amorphous ternary oxide containing indium and gallium in a mole ratio of 2 to 1, In atom (bonded to 6 O; 3.34 Å from the defect) at an O vacancy holding two H (charge +2; as one H on metal and a hydroxyl; the missing O was bonded to 1 In and 2 Ga; nearest metals Ga at 1.8 Å, Ga at 2.0 Å, In at 2.6 Å, In at 3.3 Å and In at 3.3 Å)
functional: r2SCAN meta-GGA
remark: such values missed their lab check, which had only other elements; a learned potential made the glass; includes a lasting rearrangement of the glass
C_Q (e²qQ/h) of ¹¹⁵In: 122 MHz
asymmetry η_Q of the quadrupole coupling tensor: 0.12

fluorite PtAl2(110) with a flat, clean surface, surface cell area 148 Å²
functional: r²SCAN + Boltzmann transport
remark: this method missed its lab check on pure metals
diffuse scattering fraction 1 - p (0 for specular scattering): 0.364
resistivity size-effect coefficient per surface, Δρ × t, thick-film limit, average over current directions: 5.30 μΩ cm nm
dρ/d(1/t) per surface in the thick-film limit, J ∥ [1-10]: 4.21 μΩ cm nm
dρ/d(1/t) per surface in the thick-film limit, J ∥ [001]: 6.38 μΩ cm nm
surface diffuseness 1 − p of the unrelaxed structure (0 = fully specular): 0.285
thickness-normalised excess resistivity Δρ·d for one surface of a thick film, 100% diffuse scattering: 14.54 μΩ cm nm

gaseous PdH(hfac), name: (hexafluoroacetylacetonato)hydridopalladium
functional: ωB97M-V//ωB97X-D3(BJ)
remark: not checked against measurements
VIE: 9.65 eV
adiabatic IE with rearrangement upon ionization: 7.37 eV
EA (vertical): 1.99 eV
adiabatic electron affinity E_ea: 2.58 eV
anion VDE: 3.15 eV

the aqueous cleavage of the Si-O bond of Si(OSiH3)(OH)2-OH (a cluster model of SiO2) by water (helped by H3PO4), 3 further explicit waters, etchant at 1 mol/L, associative path
functional: ωB97M-V/SMD//B3LYP-D4
remark: this method missed its lab check; the change with temperature is unreliable
ΔG‡(80 °C, largest rise from reactants or any earlier minimum): 92.3 kJ/mol
base-10 logarithm of the per-bond Eyring rate in s⁻¹ at 80 °C and an etchant concentration of 1 mol L⁻¹: -0.8
ΔG‡(160 °C, largest rise from reactants or any earlier minimum): 110.4 kJ/mol
base-10 logarithm of the per-bond Eyring rate in s⁻¹ at 160 °C and an etchant concentration of 1 mol L⁻¹: -0.4

hexagonal vanadium(III) nitride (P-6m2), vacancy-assisted Si migration, occupying the V lattice site, associated with a missing V atom
functional: optB86b-vdW on r²SCAN geometries
remark: not checked against measurements; a structure wasn't relaxed in its final electronic state
solute–vacancy binding enthalpy at 0 K (positive when the pair is bound): 0.77 eV

densified SiO2 glass, reaction Si-O + H2 → Si-H + H-O of one molecule with one Si-O bond, one site chosen for a low-lying TS, d(Si–O) = 1.65 Å, ∠Si–O–Si = 123°, 4 O on the attacked Si, 2 Si on the leaving O
functional: rev-vdW-DF2 on r²SCAN+rVV10 geometries
remark: not checked against measurements; the glass is a bond-switching model
reactant complex energy with respect to the isolated molecule and the empty glass: 0.09 eV

Rh(100) with adsorbed cyclo-C(CH3)CH2CH2CHCH
functional: RPBE//rev-vdW-DF2
remark: the same calculation in rev-vdW-DF2 missed its lab check
formation energy relative to CH4(g) and H2(g): 6.11 eV

Be-Ti codoped zincblende GaN with 16.7% and 16.7% of the cations replaced, respectively, fully relaxed, single Ga32Be8Ti8N48 SQS
functional: r²SCAN+rVV10
remark: not checked against measurements
total energy relative to the wurtzite structure: 6.1 meV per formula unit

zinc-blende ZnSe (F-43m), Ti-on-Zn substitution, M_tot = 1 μ_B at q = +1, M_tot = 2 μ_B at q = 0
functional: DD-r²SCAN
remark: such values missed their lab check
luminescence band width at 0 K for capture of an electron by the defect with charge +1: 0.20 eV
spectral width of the emission at T = 0 K (h⁺ capture, initial q = 0): 0.20 eV

cubic elemental silicon (Fd-3m), Sn substituting for Si at the vacancy-type Frank partial dislocation, Burgers vector 1/3⟨111⟩, line along ⟨110⟩, fault plane (111), core structure: 5/7 ring, with every atom fourfold, one defect per 15.4 Å of line
functional: dielectric-dependent r²SCAN hybrid on r²SCAN geometries
remark: the same calculation in r2SCAN missed its lab check
binding energy to the dislocation in charge state 0 (positive = attractive): 0.70 eV

amorphous In-Ga-Zn-O (In:Ga:Zn = 3:2:1), Zn atom (bonded to 5 O; 2.48 Å from the defect) at an O vacancy (charge 0; the missing O was bonded to 1 In, 2 Ga and 1 Zn; nearest metals Ga at 1.8 Å, In at 1.8 Å, Zn at 2.5 Å, Ga at 2.5 Å and Ga at 3.5 Å)
functional: HSE06 on r²SCAN geometries
remark: such values missed their lab check; a learned potential made the glass
QCC C_Q for Zn-67: 26.5 MHz

Al2O3/cation-terminated In0.5Ga0.5As(001), O atom (bonded to 1 Si at 1.64 Å and 1 Al at 1.91 Å with an angle of 123°; bonded to the added Si; 0.4 Å into the amorphous Al2O3 from the interface) at a Ga dangling bond (backed by two As and one O) with Si in place of the Ga (charge +1; spin moment 1 μB; 0.5 Å into the In0.5Ga0.5As from the interface) in a stack
functional: HSE06 hybrid DFT
remark: one small model of the interface; the alloy is an ordered stand-in; the defect has rebonded away from its first site
ground-state O partial charge from intrinsic atomic orbitals: -0.83 e

isolated titanium adatom on the (110) surface of tantalum subjected to 3% tensile biaxial strain
functional: transition-state theory on PBEsol with r²SCAN+rVV10's prefactor
remark: not checked against measurements; functionals disagree on its spin
adatom hop rate per path along the easy diffusion direction at 25 °C: 1.1e+06 s⁻¹
adatom hop rate per path along the easy diffusion direction at 100 °C: 2e+07 s⁻¹
adatom hop rate per path along the easy diffusion direction at 250 °C: 5.7e+08 s⁻¹
adatom hop rate per path along the easy diffusion direction at 400 °C: 3.6e+09 s⁻¹

clean GaN(10-10) surface, reaction C3H8(g) → CH(CH3)2* + H* (dissociative adsorption; CH(CH3)2 goes to the Ga atom and H to the N atom) at two top atoms that face each other across a trough (bare Ga and bare N), 1.32 nm² supercell
functional: HSE06-D3(BJ)//r²SCAN+rVV10
remark: r2SCAN+rVV10 missed its lab check on barriers
forward reaction barrier from the adsorbed state: 0.83 eV
energy of the transition state above the separated reactants: 0.28 eV
ΔE‡_rev: 1.47 eV
overall barrier height, largest energy difference between any state and a later, higher one: 0.83 eV

adsorbate-free Ge(100) reconstructed p(2×2) with buckled dimers, reaction SiH2Cl2 → SiH2Cl* + Cl* (dissociative adsorption), 1.28 nm² supercell
functional: transition-state theory on rev-vdW-DF2//r²SCAN+rVV10
remark: r2SCAN+rVV10 missed its lab check on barriers; a barrierless path may exist
decadic logarithm of the rate per available site in 1/s, from the gas phase over the barrier, at 1 Torr and 100 °C: 1.2
decadic logarithm of the rate per available site in 1/s, from the gas phase over the barrier, at 1 Torr and 200 °C: 1.1
decadic logarithm of the rate per available site in 1/s, from the gas phase over the barrier, at 1 Torr and 300 °C: 1.0
decadic logarithm of the rate per available site in 1/s, from the gas phase over the barrier, at 1 Torr and 400 °C: 1.0
base-10 logarithm of the rate constant (s⁻¹) at 100 °C, with the adsorbed state as the initial state: 7.5
base-10 logarithm of the rate constant (s⁻¹) at 200 °C, with the adsorbed state as the initial state: 8.3

4H-carborundum (P63mc), complex formed by an interstitial O atom and a vacancy on the Si sublattice, quasi-cubic (k) Si site, total magnetic moment 1 μB for q = -1 and 0 μB for q = -2, metastable configuration for q = -1
functional: HSE06 hybrid DFT
remark: the same atoms are lower as another defect
ε(-/2-) − E_v: 2.59 eV
E_c − ε(-/2-): 0.55 eV

interstitial H in amorphous In-Sb oxide (In:Sb = 5:1), mean over sites
functional: HISS
remark: a learned potential made the glass; not checked against measurements
(+1/-1) transition level below the conduction band minimum (only hydride configurations counted for charge -1): -1.09 eV

the gas-phase dissociative electron attachment e⁻ + GaMe2(NMe3) → GaMe(NMe3) + CH3⁻
functional: CCSD(T)//ωB97X-D3(BJ)
remark: not checked against measurements
thermodynamic threshold (T = 0 K): 1.66 eV

α-Ga2O3 (R-3c) with Zr on 3.12% of the Ga sites (1.3×10²¹ cm⁻³), periodic array of neutral dopants, at the undoped r2SCAN lattice, no spin-orbit coupling
functional: HSE06 on r²SCAN geometries
remark: this method missed its lab check
Fermi level position with respect to the valence band edge (E_F − E_v): 5.908 eV
optical effective mass of electrons m*_opt: 0.427 mₑ
unscreened plasma frequency: 2.04 eV

oxygen interstitial near the heterointerface of an amorphous Al2O3 film on amorphous SiO2, 2.6 Å into the amorphous Al2O3 from interface 1, bonded to 1 Al + 1 Si at charge +1, bonded to 1 Al + 1 Si at charge -2, Fermi level at the VBM of amorphous Al2O3, against O2 molecules
functional: HISS
remark: one site in one model; includes a wider rearrangement of the stack; the defect moves or rebonds away from this site; not converged with the cell's size; an unsure charge correction; its depth differs with its charge; not checked against measurements
formation energy, charge state -2: 4.90 eV

zinc-blende SiGe, complex formed by an interstitial O atom and a B-on-Ge substitution, an ordered alloy, charge -1, Cs symmetry, local vibrational mode: the 3rd highest of 11, an asymmetric Si-B-Si stretch
functional: r2SCAN meta-GGA
harmonic vibrational frequency shift on substituting ¹⁰B for the defect's ¹¹B: 23.5 1/cm

isolated Pt adatom on Au(100)
functional: transition-state theory on PBEsol with r²SCAN+rVV10's prefactor
remark: the same calculation in r2SCAN+rVV10 missed its lab check on barriers; the prefactor is assumed, and may be tenfold off
rate constant k_ex(25 °C) per path for exchange with a surface atom: 1.5e+08 s⁻¹
rate constant k_ex(100 °C) per path for exchange with a surface atom: 1e+09 s⁻¹
rate constant k_ex(250 °C) per path for exchange with a surface atom: 9.6e+09 s⁻¹
rate constant k_ex(400 °C) per path for exchange with a surface atom: 3.3e+10 s⁻¹

tetragonal hafnium(IV) silicate (I41/amd), complex formed by a vacancy on the O sublattice and a P-on-Si substitution, in the q = +1 charge state
functional: r2SCAN meta-GGA
Bader atomic charge at a single Si site (distance to defect centre: 3.3 Å): 3.19 e
Bader atomic charge at a single O site (distance to defect centre: 3.4 Å): -1.48 e
average net Bader charge of 2 oxygen atoms at a distance of 3.6 Å from the defect centre: -1.48 e
Bader atomic charge at a single Hf site (distance to defect centre: 3.6 Å): 2.74 e
Bader atomic charge at a single O site (distance to defect centre: 4.0 Å): -1.47 e
Bader atomic charge at a single Si site (distance to defect centre: 4.6 Å): 3.18 e

wurtzite GaN alloyed with Ca and Sn at 8.33% and 8.33% of the cation sites, respectively, σ = 0, Ga40Ca4Sn4N48 SQS (one configuration), lowest path found for P reversal of 48 f.u., no constraint on the path
functional: r2SCAN meta-GGA
remark: not checked against measurements
energy barrier for polarization reversal: 92.8 meV per formula unit

amorphous Al3O3N, reaction Al-O + H2 → Al-H + H-O of one molecule with one Al-O bond, at one 1.84 Å bond picked as typical, with the attacked Al bonded to 3 O and 1 N, and the leaving O to 3 Al at angles of 112° and 141° to the bond
functional: r²SCAN on r²SCAN+rVV10 geometries
remark: the same calculation in r2SCAN+rVV10 missed its lab check on reaction energies; a learned potential made the glass; other bonds change too; the search is unsure in glasses with a metal; the molecule falls apart with no barrier
reaction energy relative to the gas-phase molecule and the pristine glass (negative = exothermic): 2.03 eV

Ti interstitial in a-LaAlO3, in charge state +1, E_F = (E_VBM + E_CBM)/2, averaged over the most favourable site per cell
functional: DD-PBE0 on r²SCAN geometries
remark: not checked against measurements; a learned potential made the glass; charge or spin leaves the guest in some cells
formation energy with μ_Ti set to the energy of an isolated Ti atom: -4.69 eV

amorphous HfO2 with 6.7 OH per nm², then modified (OH replaced by F: 0.8 per nm²), recoil ejection of HfF from the surface, kick along the outward normal to the group HfF as a whole, which has 6 Hf-O bonds to the surface and whose Hf lies 1.67 Å below the highest atom, 1.19 nm² cell at 0 K, one trajectory after a recoil of 15.4 eV, the departing fragment being the kicked atoms with any ligands that hung on them, less any that have broken away
functional: r²SCAN molecular dynamics
remark: may be off, as the trajectory didn't conserve energy well; a learned potential made the glass
retarding force on the leaving fragment at 137.63 fs: 1.25 eV/Å
retarding force on the leaving fragment at 170.62 fs: -1.94 eV/Å
retarding force on the leaving fragment at 200.13 fs: -0.34 eV/Å
retarding force on the leaving fragment at 228.26 fs: 1.44 eV/Å
retarding force on the leaving fragment at 258.12 fs: -0.39 eV/Å

the aqueous conversion of [TaO(C2H3O2)2(OH)2(H2O)]⁻ (distorted octahedral, singlet, ligand bound by 2 carboxyl O) to [Ta(C2H3O2)2(OH)4]⁻ (octahedral, singlet, ligand bound by 2 carboxyl O), balanced by liquid water; ligand, in any protonation state: acetate
functional: LC-ωPBE-D3(BJ)/SMD//B3LYP-D4 with no outer waters
remark: not checked against measurements
standard Gibbs free energy change at 25 °C: -1.9 kJ/mol

reactant complex for oxidative addition of PH3 to Ir(acac)(CO) in the gas phase, giving IrH(acac)(PH2)(CO), singlet; acac: acetylacetonate
functional: PW6B95-D3(BJ)//ωB97X-D3(BJ)
remark: not checked against measurements
H(298 K) − ΣH(free reactants, 298 K): -241.8 kJ/mol

loss of one H atom from adsorbed CH3OH to the Ir(100) surface, leaving CH3O* and H*
functional: rev-vdW-DF2
d(O–H) at the transition state for the bond being cleaved: 1.28 Å
magnitude of the imaginary frequency at the transition state in the rigid-slab approximation: 1291 1/cm
q_Bader(ads) at the TS: -0.11 e
ZPE difference between transition state and initial state: -0.20 eV

N_O near the a-SiO2/a-InGaZnO4 interface (model 2), 1.5 angstroms inside the InGaZnO4 (amorphous) from interface 1
functional: r2SCAN meta-GGA
remark: one site in one model; a metastable level in HSE06; the glass itself may hold the carrier; the defect moves or rebonds away from this site; includes a wider rearrangement of the stack; an unsure charge correction; the same calculation in HSE06 missed its lab check
E_t − E_v (+5/+4), a-InGaZnO4: 0.76 eV

monoclinic ZrO2 (P21/c), Ga on Zr's site next to Ta on Zr's site, in its lowest form at each charge
functional: r2SCAN meta-GGA
remark: not checked against measurements
relaxation volume (charge state -1, electron reservoir at the VBM): -3.4 Å^3
relaxation volume (charge state -1, electron reservoir at the CBM): -3.6 Å^3